Within r2SCAN meta-GGA, orthorhombic V-Ni-Rh compound V8Ni7Rh (Imm2) is found to have a mean distance from Ni to its 13 nearest neighbours of 2.624 Å.
Within r2SCAN meta-GGA, TiNb5Co3Ni3 (Imm2) is found to have a mean distance from Ni to its 13 nearest neighbours of 2.742 Å.